Cs₂Ge₂ICl₂Br₃ (space group P1, triclinic)
functional: LDA
⟨d_NN⟩ for I: 2.797 Å

AuRbI₃ (space group C2/m, monoclinic)
functional: r2SCAN
⟨d_NN⟩ for I: 2.650 Å

Rb2CdICl3 (space group Immm)
functional: PBEsol
⟨d_NN⟩ for I: 2.874 Å

HfRb₂I₃Cl₃ (space group Fmm2, orthorhombic)
functional: PBE
⟨d_NN⟩ for I: 2.896 Å

Cs2PdHgI5Cl (space group Fmm2)
functional: PBE
⟨d_NN⟩ for I: 2.667 Å